Computed values

- gallium nitride, magnesium–manganese complex (MgGa–MnGa), charge 0, spin 3/2, about Cs symmetry, nucleus: Ga with 4 N at 1.93 to 2.01 Å, 3.18 Å from the atom with the most spin: DD-PBE0 on HSE06 geometries (remark: the isotropic part lacks core polarization) isotropic hyperfine parameter a(⁶⁹Ga) 17.1 MHz, dipolar hyperfine coupling T(⁶⁹Ga) (A∥ = A_iso + 2T) 0.94 MHz